At the r2SCAN+rVV10 level, hexagonal wurtzite GaN with 4.17% anion-site As doping (Ga48N46As2 periodic cell, no epitaxial constraint, relaxed lattice) shows an average QTAIM atomic charge of Ga of 1.63 e, an average QTAIM atomic charge of N of -1.66 e and an average QTAIM atomic charge of As of -1.06 e. At the r2SCAN+rVV10 level, zinc blende GaN with Li on 4.17% of the cation sites and Si on 8.33% of the cation sites (stress-free, one quasi-random Ga42Si4Li2N48 cell) shows an average QTAIM atomic charge of Ga of 1.65 e, an average QTAIM atomic charge of Li of 0.87 e, an average QTAIM atomic charge of Si of 3.14 e and an average QTAIM atomic charge of N of -1.74 e. At the r2SCAN+rVV10 level, Ga-substituted Pbca Hf0.25Zr0.75O2 (antipolar orthorhombic), Ga/(all cations) = 6.25%, compensating O vacancy site fraction = 1.56% (cell and ions relaxed to zero stress, single Zr23Hf7Ga2O63 SQS cell) shows an average QTAIM atomic charge of Ga of 2.00 e, an average QTAIM atomic charge of Zr of 2.69 e, an average QTAIM atomic charge of Hf of 2.73 e and an average QTAIM atomic charge of O of -1.35 e. At the r2SCAN+rVV10 level, anion-site P-doped (4.17%) layered hexagonal GaN, constrained flat (Ga48P2N46 periodic cell, no epitaxial constraint, relaxed lattice) shows an average QTAIM atomic charge of Ga of 1.67 e, an average QTAIM atomic charge of N of -1.69 e and an average QTAIM atomic charge of P of -1.16 e. At the r2SCAN+rVV10 level, Ga-substituted Pbca Hf0.75Zr0.25O2 (antipolar orthorhombic), Ga/(all cations) = 12.5%, compensating O vacancy site fraction = 3.12% (cell and ions relaxed to zero stress, single Hf21Zr7Ga4O62 SQS cell) shows an average QTAIM atomic charge of Ga of 2.01 e, an average QTAIM atomic charge of Hf of 2.72 e, an average QTAIM atomic charge of Zr of 2.69 e and an average QTAIM atomic charge of O of -1.35 e. According to r2SCAN+rVV10, rock-salt GaN co-doped with 4.17 at.% Zn and 4.17 at.% Sn (cation basis) (cell and ions relaxed to zero stress, single Ga44Zn2Sn2N48 SQS cell) has an average QTAIM atomic charge of Ga of 1.76 e, an average QTAIM atomic charge of Sn of 2.26 e, an average QTAIM atomic charge of Zn of 1.22 e and an average QTAIM atomic charge of N of -1.76 e. According to r2SCAN+rVV10, Li-Ta codoped zincblende GaN with 4.17% and 4.17% of the cations replaced, respectively (cell and ions relaxed to zero stress, single Ga44Li2Ta2N48 SQS cell) has an average QTAIM atomic charge of Ga of 1.65 e, an average QTAIM atomic charge of Ta of 2.50 e, an average QTAIM atomic charge of Li of 0.87 e and an average QTAIM atomic charge of N of -1.65 e. According to r2SCAN+rVV10, layered hexagonal (held flat) GaN with Mg on 8.33% of the cation sites and Ti on 8.33% of the cation sites (clamped to the wurtzite phase's (0001) plane at 0% biaxial strain, one quasi-random Ga40Mg4Ti4N48 cell) has an average QTAIM atomic charge of Ga of 1.70 e, an average QTAIM atomic charge of Mg of 1.70 e, an average QTAIM atomic charge of Ti of 2.06 e and an average QTAIM atomic charge of N of -1.73 e.